Relaxed structures from a DFT study of interstitial H near the interface of pseudomorphic Ge on Si(001)

They can include metastable forms and reference structures, such as a clean host or a free molecule. Learned potentials proposed many of the starting structures, and made any amorphous part.

A periodic cell (Ge120HSi120, charge +1), relaxed in HSE06:
241
Lattice="12.174 0 0 0 12.174 0 0 0 33.8162" pbc="T T T"
Ge 7.918 0.614 0.69
Ge 11.569 1.828 0.693
Ge 3.046 3.046 0.694
Ge 6.699 4.263 0.695
Ge 10.351 5.482 0.693
Ge 1.828 6.698 0.695
Ge 5.481 7.916 0.693
Ge 9.133 9.134 0.693
Ge 0.614 10.348 0.69
Ge 4.264 11.567 0.694
Ge 0.009 0.001 2.153
Ge 3.657 1.22 2.157
Ge 7.311 2.437 2.158
Ge 10.962 3.656 2.155
Ge 2.439 4.872 2.158
Ge 6.092 6.091 2.157
Ge 9.745 7.308 2.157
Ge 1.22 8.525 2.158
Ge 4.873 9.741 2.157
Ge 8.529 10.964 2.153
Ge 1.832 0.61 3.615
Ge 5.484 1.827 3.615
Ge 9.138 3.046 3.614
Ge 0.612 4.265 3.615
Ge 4.265 5.484 3.614
Ge 7.919 6.7 3.614
Ge 11.569 7.917 3.618
Ge 3.046 9.133 3.616
Ge 6.702 10.359 3.608
Ge 10.361 11.563 3.609
Ge 6.091 0.003 5.078
Ge 9.76 1.217 5.066
Ge 1.22 2.436 5.073
Ge 4.879 3.658 5.071
Ge 8.532 4.874 5.073
Ge 0.004 6.09 5.077
Ge 3.655 7.308 5.077
Ge 7.32 8.537 5.065
Ge 10.962 9.743 5.08
Ge 2.439 10.959 5.078
Ge 7.938 0.596 6.517
Ge 11.575 1.827 6.541
Ge 3.05 3.048 6.525
Ge 6.705 4.266 6.531
Ge 10.353 5.482 6.54
Ge 1.827 6.703 6.539
Ge 5.489 7.942 6.515
Ge 9.136 9.135 6.542
Ge 0.615 10.35 6.541
Ge 4.264 11.564 6.541
Ge 0.003 0.001 8.004
Ge 3.643 1.224 7.99
Ge 7.352 2.431 7.965
Ge 10.967 3.655 8
Ge 2.433 4.864 7.989
Ge 6.122 6.124 7.964
Ge 9.749 7.309 8.003
Ge 1.22 8.525 8.006
Ge 4.872 9.742 8.008
Ge 8.527 10.959 8.006
Ge 5.527 1.766 9.4
Ge 4.266 5.56 9.399
Ge 1.836 0.592 9.468
Ge 9.145 3.045 9.468
Ge 0.612 4.283 9.468
Ge 7.924 6.709 9.466
Ge 11.569 7.922 9.469
Ge 3.044 9.129 9.469
Ge 6.698 10.349 9.469
Ge 10.352 11.564 9.47
Ge 5.199 3.764 10.689
Ge 9.718 1.208 10.931
Ge 1.142 2.41 10.902
Ge 8.563 4.887 10.925
Ge 0.004 6.1 10.936
Ge 3.661 7.315 10.947
Ge 7.312 8.528 10.935
Ge 10.954 9.74 10.938
Ge 2.425 10.945 10.941
Ge 6.086 12.167 10.946
H 3.95 3.356 11.665
Ge 7.907 0.598 12.405
Ge 11.522 1.811 12.416
Ge 6.768 4.287 12.438
Ge 10.367 5.49 12.409
Ge 1.826 6.705 12.395
Ge 5.487 7.927 12.4
Ge 9.131 9.132 12.403
Ge 0.6 10.344 12.405
Ge 4.25 11.556 12.393
Ge 2.713 2.935 12.648
Ge 3.647 1.139 13.939
Ge 7.3 2.416 13.872
Ge 10.94 3.653 13.872
Ge 2.384 4.931 13.939
Ge 6.076 6.107 13.872
Ge 9.733 7.308 13.871
Ge 1.214 8.523 13.872
Ge 4.867 9.742 13.872
Ge 8.517 10.95 13.872
Ge 12.161 12.163 13.874
Ge 5.478 1.834 15.349
Ge 9.118 3.043 15.338
Ge 4.267 5.475 15.347
Ge 7.909 6.697 15.335
Ge 11.559 7.913 15.332
Ge 3.039 9.13 15.331
Ge 6.692 10.347 15.333
Ge 10.336 11.562 15.336
Ge 1.791 0.576 15.372
Ge 0.56 4.267 15.372
Ge 9.732 1.216 16.801
Ge 1.207 2.432 16.81
Ge 4.861 3.651 16.815
Ge 8.51 4.871 16.801
Ge 12.148 6.102 16.824
Ge 3.646 7.308 16.801
Ge 7.297 8.522 16.801
Ge 10.949 9.737 16.8
Ge 2.423 10.932 16.824
Ge 6.084 12.169 16.802
Si 7.907 0.608 18.207
Si 11.554 1.824 18.21
Si 3.033 3.041 18.212
Si 6.691 4.262 18.211
Si 10.327 5.48 18.217
Si 1.819 6.695 18.207
Si 5.472 7.913 18.206
Si 9.123 9.129 18.204
Si 0.593 10.336 18.218
Si 4.256 11.564 18.207
Si 3.646 1.215 19.559
Si 7.298 2.433 19.559
Si 10.947 3.652 19.56
Si 2.427 4.87 19.559
Si 6.079 6.088 19.559
Si 9.725 7.307 19.564
Si 1.209 8.515 19.566
Si 4.865 9.739 19.559
Si 8.516 10.955 19.557
Si 12.166 12.171 19.56
Si 1.819 0.607 20.914
Si 5.472 1.826 20.914
Si 9.123 3.042 20.916
Si 0.6 4.26 20.915
Si 4.254 5.478 20.915
Si 7.902 6.697 20.919
Si 11.556 7.908 20.918
Si 3.038 9.13 20.915
Si 6.691 10.347 20.914
Si 10.34 11.564 20.915
Si 6.082 0 22.269
Si 9.733 1.216 22.27
Si 1.212 2.434 22.269
Si 4.864 3.652 22.269
Si 8.515 4.87 22.27
Si 12.167 6.085 22.272
Si 3.647 7.305 22.27
Si 7.297 8.523 22.273
Si 10.951 9.738 22.27
Si 2.43 10.956 22.27
Si 7.908 0.608 23.625
Si 11.56 1.826 23.624
Si 3.038 3.043 23.623
Si 6.69 4.261 23.625
Si 10.341 5.477 23.626
Si 1.821 6.696 23.624
Si 5.472 7.914 23.626
Si 9.126 9.13 23.625
Si 0.604 10.348 23.624
Si 4.256 11.565 23.624
Si 12.171 0 24.979
Si 3.649 1.218 24.979
Si 7.301 2.435 24.98
Si 10.953 3.651 24.98
Si 2.431 4.87 24.979
Si 6.083 6.088 24.98
Si 9.736 7.304 24.98
Si 1.214 8.522 24.98
Si 4.865 9.74 24.98
Si 8.518 10.957 24.98
Si 1.823 0.609 26.334
Si 5.475 1.827 26.334
Si 9.127 3.043 26.335
Si 0.606 4.261 26.334
Si 4.258 5.479 26.334
Si 7.91 6.696 26.335
Si 11.562 7.914 26.334
Si 3.04 9.131 26.335
Si 6.692 10.348 26.335
Si 10.345 11.566 26.334
Si 6.085 0.001 27.69
Si 9.738 1.218 27.69
Si 1.216 2.436 27.689
Si 4.868 3.653 27.69
Si 8.52 4.87 27.69
Si 12.173 6.088 27.689
Si 3.651 7.306 27.69
Si 7.303 8.523 27.69
Si 10.955 9.74 27.69
Si 2.433 10.958 27.69
Si 7.912 0.61 29.045
Si 11.564 1.827 29.044
Si 3.043 3.045 29.045
Si 6.695 4.262 29.045
Si 10.347 5.48 29.044
Si 1.825 6.697 29.045
Si 5.478 7.914 29.044
Si 9.13 9.132 29.045
Si 0.608 10.349 29.044
Si 4.26 11.566 29.045
Si 0.001 0.002 30.4
Si 3.653 1.219 30.4
Si 7.305 2.437 30.4
Si 10.958 3.655 30.4
Si 2.436 4.871 30.4
Si 6.087 6.089 30.401
Si 9.74 7.306 30.4
Si 1.218 8.524 30.4
Si 4.871 9.741 30.4
Si 8.522 10.958 30.4
Si 1.827 0.611 31.756
Si 5.479 1.828 31.757
Si 9.132 3.047 31.755
Si 0.61 4.263 31.756
Si 4.262 5.48 31.757
Si 7.914 6.698 31.756
Si 11.566 7.915 31.756
Si 3.045 9.132 31.755
Si 6.697 10.35 31.756
Si 10.349 11.567 31.756
Si 6.09 0.002 33.107
Si 9.743 1.221 33.105
Si 1.22 2.437 33.107
Si 4.872 3.654 33.108
Si 8.524 4.872 33.108
Si 0.003 6.09 33.107
Si 3.654 7.306 33.108
Si 7.307 8.524 33.107
Si 10.959 9.742 33.106
Si 2.439 10.958 33.105

A periodic cell (Ge120HSi120, charge -1), relaxed in HSE06:
241
Lattice="12.174 0 0 0 12.174 0 0 0 33.8162" pbc="T T T"
Ge 7.914 0.612 0.7
Ge 11.567 1.828 0.7
Ge 3.046 3.046 0.701
Ge 6.698 4.263 0.701
Ge 10.35 5.481 0.699
Ge 1.828 6.695 0.7
Ge 5.481 7.914 0.702
Ge 9.133 9.131 0.701
Ge 0.612 10.349 0.7
Ge 4.264 11.566 0.7
Ge 0.004 0.003 2.165
Ge 3.657 1.22 2.164
Ge 7.308 2.438 2.167
Ge 10.96 3.656 2.165
Ge 2.439 4.872 2.168
Ge 6.089 6.088 2.169
Ge 9.742 7.305 2.168
Ge 1.219 8.521 2.164
Ge 4.872 9.74 2.167
Ge 8.522 10.959 2.163
Ge 1.832 0.611 3.624
Ge 5.481 1.831 3.627
Ge 9.135 3.05 3.625
Ge 0.611 4.263 3.627
Ge 4.264 5.48 3.631
Ge 7.916 6.698 3.629
Ge 11.569 7.913 3.627
Ge 3.044 9.127 3.624
Ge 6.699 10.349 3.626
Ge 10.348 11.569 3.62
Ge 6.092 0.004 5.086
Ge 9.749 1.224 5.082
Ge 1.228 2.437 5.087
Ge 4.873 3.654 5.095
Ge 8.525 4.873 5.093
Ge 0.006 6.088 5.092
Ge 3.655 7.306 5.094
Ge 7.305 8.524 5.091
Ge 10.953 9.743 5.082
Ge 2.435 10.954 5.082
Ge 7.923 0.619 6.54
Ge 11.578 1.825 6.546
Ge 0.602 10.354 6.54
Ge 4.263 11.56 6.538
Ge 3.046 3.05 6.558
Ge 6.7 4.264 6.557
Ge 10.353 5.481 6.553
Ge 1.831 6.694 6.558
Ge 5.482 7.915 6.556
Ge 9.133 9.132 6.55
Ge 0.003 -0.001 8.016
Ge 3.65 1.205 8
Ge 7.307 2.432 8.013
Ge 10.975 3.651 8.006
Ge 2.45 4.876 8.032
Ge 6.082 6.087 8.022
Ge 9.74 7.307 8.016
Ge 1.208 8.531 7.999
Ge 4.868 9.745 8.013
Ge 8.528 10.969 8.001
Ge 1.829 0.612 9.477
Ge 5.467 1.821 9.457
Ge 9.15 3.036 9.46
Ge 0.613 4.269 9.486
Ge 4.271 5.485 9.507
Ge 7.915 6.694 9.478
Ge 11.569 7.915 9.475
Ge 3.031 9.133 9.457
Ge 6.705 10.364 9.461
Ge 10.349 11.563 9.479
Ge 6.09 0.007 10.935
Ge 9.744 1.217 10.942
Ge 1.225 2.438 10.945
Ge 4.888 3.634 10.941
Ge 8.575 4.866 10.921
Ge 3.658 7.337 10.942
Ge 7.346 8.554 10.919
Ge 10.967 9.739 10.945
Ge 2.443 10.957 10.936
Ge 0.009 6.1 10.951
Ge 6.768 4.193 12.349
Ge 5.498 8.012 12.349
Ge 7.918 0.599 12.405
Ge 11.567 1.834 12.405
Ge 3.049 3.058 12.406
Ge 10.36 5.499 12.419
Ge 1.838 6.706 12.408
Ge 9.158 9.109 12.417
Ge 0.619 10.354 12.404
Ge 4.265 11.576 12.405
H 4.367 5.515 12.632
Ge 5.713 5.963 13.569
Ge 12.172 0.004 13.865
Ge 3.641 1.226 13.863
Ge 7.325 2.42 13.88
Ge 10.936 3.651 13.872
Ge 2.423 4.873 13.873
Ge 9.66 7.272 13.911
Ge 1.196 8.518 13.87
Ge 4.883 9.765 13.881
Ge 8.521 10.941 13.861
Ge 7.69 6.623 15.207
Ge 1.823 0.61 15.33
Ge 5.472 1.835 15.321
Ge 0.59 4.259 15.323
Ge 11.528 7.901 15.317
Ge 3.042 9.119 15.318
Ge 10.344 11.565 15.324
Ge 9.124 3.059 15.352
Ge 4.214 5.464 15.393
Ge 6.711 10.338 15.351
Ge 6.092 0.008 16.788
Ge 9.741 1.22 16.793
Ge 1.21 2.439 16.792
Ge 4.878 3.643 16.823
Ge 8.503 4.929 16.764
Ge 12.161 6.087 16.791
Ge 3.652 7.318 16.823
Ge 7.326 8.466 16.764
Ge 10.95 9.734 16.789
Ge 2.438 10.949 16.785
Si 7.915 0.613 18.199
Si 11.565 1.824 18.201
Si 3.039 3.036 18.202
Si 6.717 4.264 18.198
Si 10.333 5.478 18.19
Si 1.812 6.701 18.199
Si 5.497 7.927 18.196
Si 9.118 9.127 18.188
Si 0.607 10.346 18.19
Si 4.264 11.566 18.191
Si 10.953 3.657 19.545
Si 2.431 4.871 19.546
Si 6.085 6.089 19.544
Si 9.736 7.306 19.546
Si 4.873 9.743 19.549
Si 8.52 10.954 19.545
Si -0.001 12.17 19.549
Si 3.647 1.211 19.551
Si 7.309 2.439 19.552
Si 1.208 8.524 19.553
Si 1.823 0.603 20.91
Si 5.478 1.827 20.903
Si 9.134 3.044 20.91
Si 0.606 4.26 20.904
Si 4.26 5.48 20.902
Si 7.91 6.698 20.904
Si 11.557 7.915 20.908
Si 3.042 9.132 20.902
Si 6.696 10.353 20.907
Si 10.345 11.564 20.905
Si 6.087 0.003 22.264
Si 9.742 1.218 22.264
Si 1.217 2.435 22.262
Si 4.868 3.653 22.259
Si 8.521 4.873 22.262
Si 12.172 6.087 22.261
Si 3.651 7.305 22.26
Si 7.303 8.523 22.262
Si 10.952 9.74 22.265
Si 2.433 10.953 22.265
Si 7.914 0.611 23.619
Si 11.567 1.827 23.62
Si 3.044 3.043 23.617
Si 6.695 4.262 23.616
Si 10.347 5.48 23.619
Si 1.825 6.697 23.617
Si 5.476 7.914 23.617
Si 9.127 9.132 23.621
Si 0.606 10.347 23.62
Si 4.261 11.566 23.619
Si 0 0.001 24.977
Si 3.652 1.218 24.975
Si 7.305 2.437 24.975
Si 10.957 3.654 24.976
Si 2.435 4.87 24.974
Si 6.086 6.088 24.974
Si 9.739 7.306 24.976
Si 1.216 8.521 24.976
Si 4.869 9.74 24.976
Si 8.521 10.959 24.977
Si 1.827 0.61 26.332
Si 5.479 1.827 26.331
Si 9.131 3.045 26.332
Si 0.609 4.262 26.332
Si 4.261 5.479 26.331
Si 7.912 6.696 26.331
Si 11.565 7.914 26.333
Si 3.043 9.131 26.332
Si 6.695 10.349 26.333
Si 10.348 11.567 26.332
Si 6.087 0.001 27.689
Si 9.739 1.219 27.689
Si 1.218 2.436 27.689
Si 4.87 3.653 27.688
Si 8.522 4.871 27.689
Si 0.001 6.088 27.689
Si 3.653 7.305 27.688
Si 7.305 8.523 27.689
Si 10.957 9.741 27.689
Si 2.436 10.958 27.689
Si 7.914 0.61 29.046
Si 11.566 1.827 29.045
Si 3.044 3.045 29.045
Si 6.696 4.262 29.045
Si 10.349 5.479 29.045
Si 1.827 6.697 29.045
Si 5.479 7.914 29.045
Si 9.131 9.132 29.045
Si 0.61 10.35 29.046
Si 4.262 11.567 29.046
Si 0.001 0.002 30.403
Si 3.653 1.219 30.402
Si 7.305 2.436 30.402
Si 10.957 3.653 30.402
Si 2.436 4.871 30.402
Si 6.088 6.088 30.402
Si 9.741 7.306 30.402
Si 1.219 8.524 30.402
Si 4.871 9.74 30.402
Si 8.523 10.958 30.402
Si 1.827 0.611 31.76
Si 5.479 1.828 31.759
Si 9.131 3.045 31.759
Si 0.61 4.262 31.759
Si 4.263 5.48 31.759
Si 7.914 6.697 31.759
Si 11.567 7.915 31.759
Si 3.045 9.132 31.76
Si 6.698 10.349 31.76
Si 10.349 11.567 31.76
Si 6.088 0.002 33.111
Si 9.741 1.219 33.112
Si 1.219 2.437 33.112
Si 4.872 3.654 33.112
Si 8.523 4.872 33.112
Si 0.002 6.088 33.111
Si 3.655 7.306 33.113
Si 7.307 8.523 33.113
Si 10.959 9.741 33.112
Si 2.437 10.958 33.112

A periodic cell (Ge120HSi120, net moment 1 μB), relaxed in HSE06:
241
Lattice="12.174 0 0 0 12.174 0 0 0 33.8162" pbc="T T T"
Ge 7.921 0.617 0.689
Ge 11.572 1.829 0.694
Ge 3.049 3.046 0.695
Ge 6.702 4.264 0.695
Ge 10.354 5.483 0.693
Ge 1.83 6.698 0.695
Ge 5.483 7.916 0.694
Ge 9.136 9.134 0.693
Ge 0.618 10.348 0.688
Ge 4.266 11.568 0.694
Ge 0.018 0 2.15
Ge 3.661 1.221 2.159
Ge 7.314 2.439 2.16
Ge 10.965 3.657 2.157
Ge 2.442 4.872 2.159
Ge 6.095 6.091 2.159
Ge 9.748 7.309 2.158
Ge 1.223 8.525 2.158
Ge 4.876 9.743 2.158
Ge 8.535 10.968 2.151
Ge 1.836 0.611 3.617
Ge 5.488 1.83 3.617
Ge 9.143 3.047 3.616
Ge 0.616 4.265 3.618
Ge 4.268 5.485 3.616
Ge 7.923 6.7 3.615
Ge 11.573 7.917 3.62
Ge 3.049 9.135 3.616
Ge 6.709 10.363 3.604
Ge 10.371 11.562 3.605
Ge 6.098 0.003 5.076
Ge 9.773 1.215 5.059
Ge 1.226 2.438 5.077
Ge 4.883 3.659 5.074
Ge 8.535 4.874 5.077
Ge 0.008 6.09 5.08
Ge 3.66 7.31 5.077
Ge 7.326 8.542 5.057
Ge 10.968 9.744 5.082
Ge 2.444 10.959 5.08
Ge 7.953 0.595 6.506
Ge 11.58 1.829 6.544
Ge 3.056 3.049 6.531
Ge 6.708 4.267 6.534
Ge 10.359 5.481 6.545
Ge 1.833 6.702 6.542
Ge 5.498 7.947 6.508
Ge 9.14 9.134 6.541
Ge 0.62 10.353 6.545
Ge 4.271 11.566 6.54
Ge 0.01 0.004 8.011
Ge 3.653 1.223 7.994
Ge 7.362 2.424 7.957
Ge 10.973 3.655 8.008
Ge 2.441 4.867 7.995
Ge 6.126 6.132 7.962
Ge 9.753 7.309 8.005
Ge 1.224 8.525 8.008
Ge 4.875 9.742 8.007
Ge 8.53 10.959 8.005
Ge 5.544 1.769 9.39
Ge 4.282 5.561 9.393
Ge 1.842 0.604 9.474
Ge 9.143 3.046 9.468
Ge 0.623 4.276 9.474
Ge 7.926 6.707 9.468
Ge 11.574 7.92 9.471
Ge 3.049 9.13 9.471
Ge 6.7 10.351 9.469
Ge 10.353 11.566 9.47
Ge 5.198 3.757 10.663
Ge 9.714 1.209 10.931
Ge 1.152 2.414 10.923
Ge 8.56 4.886 10.927
Ge 0.013 6.098 10.937
Ge 3.665 7.31 10.944
Ge 7.313 8.527 10.933
Ge 10.954 9.74 10.937
Ge 2.424 10.948 10.94
Ge 6.081 12.169 10.941
H 3.949 3.347 11.662
Ge 7.9 0.599 12.402
Ge 11.524 1.812 12.413
Ge 6.757 4.284 12.416
Ge 10.372 5.488 12.407
Ge 1.831 6.704 12.397
Ge 5.488 7.925 12.4
Ge 9.131 9.131 12.403
Ge 0.6 10.344 12.406
Ge 4.248 11.562 12.395
Ge 2.705 2.939 12.683
Ge 3.633 1.137 13.945
Ge 7.29 2.422 13.864
Ge 10.943 3.652 13.87
Ge 2.37 4.93 13.948
Ge 6.071 6.095 13.865
Ge 9.733 7.304 13.869
Ge 1.212 8.521 13.87
Ge 4.864 9.742 13.869
Ge 8.513 10.951 13.869
Ge 12.16 12.165 13.871
Ge 5.473 1.83 15.342
Ge 9.113 3.043 15.329
Ge 4.26 5.478 15.344
Ge 7.902 6.693 15.327
Ge 11.556 7.912 15.332
Ge 3.037 9.13 15.33
Ge 6.688 10.348 15.331
Ge 10.334 11.561 15.332
Ge 1.788 0.568 15.373
Ge 0.552 4.273 15.377
Ge 9.728 1.217 16.796
Ge 1.204 2.431 16.805
Ge 4.856 3.65 16.808
Ge 8.506 4.869 16.797
Ge 12.136 6.102 16.833
Ge 3.64 7.307 16.802
Ge 7.292 8.519 16.796
Ge 10.946 9.736 16.8
Ge 2.415 10.928 16.831
Ge 6.078 12.17 16.8
Si 7.904 0.607 18.204
Si 11.551 1.824 18.207
Si 3.029 3.04 18.209
Si 6.685 4.261 18.206
Si 10.316 5.482 18.223
Si 1.812 6.696 18.209
Si 5.468 7.913 18.204
Si 9.118 9.127 18.203
Si 0.587 10.332 18.224
Si 4.251 11.562 18.209
Si 3.642 1.215 19.558
Si 7.295 2.433 19.556
Si 10.943 3.651 19.558
Si 2.423 4.868 19.556
Si 6.075 6.087 19.557
Si 9.716 7.307 19.567
Si 1.202 8.511 19.568
Si 4.862 9.738 19.558
Si 8.512 10.954 19.555
Si 12.162 12.171 19.558
Si 1.816 0.607 20.913
Si 5.469 1.825 20.913
Si 9.119 3.041 20.915
Si 0.597 4.259 20.912
Si 4.25 5.478 20.913
Si 7.895 6.697 20.921
Si 11.55 7.905 20.92
Si 3.034 9.129 20.914
Si 6.688 10.347 20.915
Si 10.337 11.563 20.914
Si 6.08 0 22.269
Si 9.73 1.216 22.271
Si 1.209 2.434 22.269
Si 4.861 3.652 22.268
Si 8.512 4.869 22.27
Si 12.164 6.082 22.274
Si 3.643 7.304 22.27
Si 7.292 8.524 22.275
Si 10.947 9.737 22.271
Si 2.427 10.956 22.27
Si 7.905 0.608 23.625
Si 11.558 1.825 23.625
Si 3.035 3.043 23.624
Si 6.687 4.26 23.625
Si 10.338 5.475 23.627
Si 1.818 6.695 23.625
Si 5.468 7.914 23.628
Si 9.123 9.13 23.627
Si 0.601 10.347 23.625
Si 4.253 11.566 23.624
Si 12.169 0 24.98
Si 3.647 1.218 24.979
Si 7.298 2.435 24.981
Si 10.95 3.65 24.981
Si 2.43 4.87 24.98
Si 6.081 6.088 24.98
Si 9.734 7.304 24.981
Si 1.212 8.522 24.98
Si 4.862 9.741 24.982
Si 8.516 10.957 24.981
Si 1.822 0.609 26.334
Si 5.473 1.827 26.336
Si 9.125 3.043 26.336
Si 0.604 4.261 26.334
Si 4.256 5.479 26.335
Si 7.909 6.696 26.335
Si 11.561 7.914 26.335
Si 3.038 9.132 26.336
Si 6.691 10.349 26.336
Si 10.344 11.566 26.335
Si 6.085 0.001 27.691
Si 9.737 1.218 27.691
Si 1.216 2.436 27.69
Si 4.868 3.653 27.691
Si 8.52 4.87 27.691
Si 12.172 6.088 27.69
Si 3.65 7.306 27.69
Si 7.303 8.523 27.69
Si 10.954 9.74 27.691
Si 2.432 10.958 27.691
Si 7.912 0.61 29.046
Si 11.564 1.828 29.045
Si 3.042 3.045 29.045
Si 6.694 4.262 29.046
Si 10.347 5.48 29.044
Si 1.825 6.697 29.045
Si 5.478 7.914 29.044
Si 9.129 9.132 29.045
Si 0.607 10.35 29.046
Si 4.259 11.567 29.046
Si 0.001 0.003 30.4
Si 3.653 1.22 30.4
Si 7.306 2.437 30.401
Si 10.959 3.655 30.399
Si 2.437 4.872 30.4
Si 6.088 6.089 30.401
Si 9.74 7.306 30.401
Si 1.219 8.524 30.4
Si 4.872 9.741 30.4
Si 8.523 10.959 30.401
Si 1.828 0.611 31.756
Si 5.48 1.829 31.757
Si 9.134 3.048 31.755
Si 0.612 4.263 31.756
Si 4.263 5.48 31.758
Si 7.915 6.698 31.757
Si 11.568 7.915 31.756
Si 3.048 9.131 31.755
Si 6.698 10.35 31.757
Si 10.35 11.568 31.756
Si 6.092 0.003 33.107
Si 9.746 1.223 33.105
Si 1.223 2.438 33.108
Si 4.875 3.655 33.108
Si 8.526 4.873 33.108
Si 0.005 6.09 33.106
Si 3.656 7.306 33.108
Si 7.309 8.525 33.108
Si 10.961 9.742 33.106
Si 2.443 10.958 33.104
